[HSE] Mn5Si3-type Y₅Si₃, point defect Na_Si, 16.7% Na: N(E) within ~0.4 eV of E_F = 0.600 states/eV per atom